Zn and Hf co-doped wurtzite Al0.67Sc0.33N (2.08% and 2.08% of cation sites, respectively), 0 GPa, Al30Sc16HfZnN48 quasirandom supercell, single configuration | r2SCAN+rVV10 | effective coordination number of aluminum 4.0 | average bond length of Al 1.906 Å | effective coordination number of scandium 4.0 | average bond length of Sc 2.076 Å | effective coordination number of zinc 4.0 | average bond length of Zn 2.039 Å
layered hexagonal AlN, held flat, coherent with the wurtzite (0001) plane under -1% biaxial strain | r2SCAN+rVV10 | effective coordination number of aluminum 3.3 | average bond length of Al 1.794 Å | effective coordination number of nitrogen 3.3 | average bond length of N 1.794 Å
Y-doped AlN in the planar-constrained layered hexagonal phase (8.33% overall cation substitution, dopants only in every other (0001) plane), Al44Y4N48 periodic cell, no epitaxial constraint, relaxed lattice | r2SCAN+rVV10 | effective coordination number of aluminum 4.4 | average bond length of Al 1.955 Å | effective coordination number of yttrium 4.9 | average bond length of Y 2.177 Å | effective coordination number of nitrogen 4.4 | average bond length of N 1.965 Å
gadolinium-doped zinc blende Al0.75Sc0.25N, 12.5 at.% on the cation sublattice, 0 GPa, Al30Sc12Gd6N48 quasirandom supercell, single configuration | r2SCAN+rVV10 | effective coordination number of aluminum 4.0 | average bond length of Al 1.919 Å | effective coordination number of scandium 4.0 | average bond length of Sc 2.080 Å | effective coordination number of gadolinium 4.0 | average bond length of Gd 2.244 Å
vacancy-compensated Ca-doped wurtzite AlN (Ca on 6.25% of cation sites, vacancies on 2.08% of N sites), 0 GPa, Al45Ca3N47 quasirandom supercell, single configuration | r2SCAN+rVV10 | effective coordination number of aluminum 3.9 | average bond length of Al 1.890 Å | effective coordination number of calcium 3.6 | average bond length of Ca 2.246 Å | effective coordination number of nitrogen 3.8 | average bond length of N 1.894 Å
tetragonal P42/nmc HfO2 with Al substituting 6.25% of the cation sites and charge-compensating vacancies on 1.56% of the O sites, εxx = εyy = -3% referred to the polar phase's (111) plane, this phase's own lowest-energy orientation, one SQS realization, Hf30Al2O63 | r2SCAN+rVV10 (remark: the tetragonal cell is distorted, and is tetragonal only on average) | effective coordination number of aluminum 4.0 | average bond length of Al 1.785 Å | effective coordination number of hafnium 6.5 | average bond length of Hf 2.115 Å | effective coordination number of oxygen 3.2 | average bond length of O 2.092 Å
wurtzite Al0.67Sc0.33N with Y on 16.7% of the cation sites, stress-free, one quasi-random Al24Sc16Y8N48 cell | r2SCAN+rVV10 | effective coordination number of aluminum 3.9 | average bond length of Al 1.920 Å | effective coordination number of scandium 4.0 | average bond length of Sc 2.102 Å | effective coordination number of yttrium 4.1 | average bond length of Y 2.233 Å
Gd-substituted Al0.67Sc0.33N in the rocksalt structure (Gd cation-site fraction 12.5%), 0 GPa, Al26Sc16Gd6N48 quasirandom supercell, single configuration | r2SCAN+rVV10 | effective coordination number of aluminum 5.2 | average bond length of Al 2.063 Å | effective coordination number of scandium 5.5 | average bond length of Sc 2.187 Å | effective coordination number of gadolinium 5.7 | average bond length of Gd 2.327 Å